Calculated properties

crystal & space group & case & method & remark & result \\
\hline
LaIr2B2C & I4/mmm & - & r2SCAN meta-GGA & - & ρλ along the c-axis 17.59 10⁻¹⁶ Ω m² \\
MgSbZr & P4/nmm & - & r2SCAN meta-GGA & - & ρλ along the c-axis 706.2 10⁻¹⁶ Ω m² \\
Be & P63/mmc & - & r2SCAN meta-GGA & - & ρλ along the c-axis 23.53 10⁻¹⁶ Ω m² \\
SrZnAgSn2 & I-4m2 & on the lattice of SrMgAgSn2 & r2SCAN meta-GGA & - & ρλ along the c-axis 30.40 10⁻¹⁶ Ω m² \\
LaCaSi4 & P-3m1 & on the lattice of SrCaSi4 & r2SCAN meta-GGA & - & ρλ along the c-axis 39.61 10⁻¹⁶ Ω m² \\
TaNbSi2As2 & P4mm & - & r2SCAN meta-GGA & - & ρλ along the c-axis 45.02 10⁻¹⁶ Ω m² \\
AuInMg$_{2}$ & P4/mmm & - & r2SCAN meta-GGA & - & ρλ along the c-axis 7.822 10⁻¹⁶ Ω m² \\
AlGa$_{2}$Ni$_{2}$ & P$\bar{3}$m1 & - & DFT (PBEsol) & - & ρλ along the c-axis 15.29 10⁻¹⁶ Ω m² \\
MoPtZn & P4mm & - & r2SCAN meta-GGA & - & ρλ along the c-axis 16.45 10⁻¹⁶ Ω m² \\
LaRhSc & P4/nmm & - & r2SCAN meta-GGA & - & ρλ along the c-axis 8.942 10⁻¹⁶ Ω m² \\
NbSn$_{2}$ & I4/mcm & - & DFT (PBEsol) & doubtful & ρλ along the c-axis 9.939 10⁻¹⁶ Ω m² \\
GeSi$_{2}$Zr & I4/mmm & - & DFT (PBEsol) & - & ρλ along the c-axis 9.682 10⁻¹⁶ Ω m² \\
CuNiSi$_{2}$Y & I$\bar{4}$m2 & - & DFT (PBEsol) & - & ρλ along the c-axis 8.338 10⁻¹⁶ Ω m² \\
AgAu$_{2}$Cu$_{2}$Sn & P$\bar{4}$m2 & - & r2SCAN meta-GGA & - & ρλ along the c-axis 13.80 10⁻¹⁶ Ω m² \\
hcp Rh & P63/mmc & at 12 GPa & r2SCAN+rVV10 & - & ρλ along the c-axis 2.616 10⁻¹⁶ Ω m² \\
HfNi$_{2}$P$_{2}$ & P$\bar{3}$m1 & - & DFT (PBEsol) & - & ρλ along the c-axis 7.392 10⁻¹⁶ Ω m²; Poisson's ratio from the Hill-averaged bulk and shear moduli 0.325; v$_{L}$ (polycrystal) 5.660 km/s; aggregate shear-wave velocity V$_{S}$ 2.880 km/s; θ$_{D}$ from elastic constants 400.1 K \\
KNi$_{2}$Se$_{2}$ & I4/mmm & - & r2SCAN meta-GGA & - & ρλ along the c-axis 30.07 10⁻¹⁶ Ω m² \\
CaPtSi & P4/nmm & - & DFT (PBEsol) & - & ρλ along the c-axis 37.62 10⁻¹⁶ Ω m² \\
HfMg$_{3}$Y$_{2}$ & P4/mmm & - & r2SCAN meta-GGA & - & ρλ along the c-axis 42.40 10⁻¹⁶ Ω m² \\
N$_{2}$Sc$_{3}$ & R$\bar{3}$m & - & r2SCAN meta-GGA & - & ρλ along the c-axis 66.75 10⁻¹⁶ Ω m² \\
La4SnP & P4/mmm & - & r2SCAN meta-GGA & - & ρλ along the c-axis 23.86 10⁻¹⁶ Ω m² \\
LaMgPd$_{2}$ & P4/mmm & - & r2SCAN meta-GGA & - & ρλ along the c-axis 10.99 10⁻¹⁶ Ω m² \\
Ag$_{5}$La & P6/mmm & - & r2SCAN meta-GGA & - & ρλ along the c-axis 8.563 10⁻¹⁶ Ω m² \\
CaCuLa$_{2}$Sr & P4/mmm & - & r2SCAN meta-GGA & - & ρλ along the c-axis 21.59 10⁻¹⁶ Ω m² \\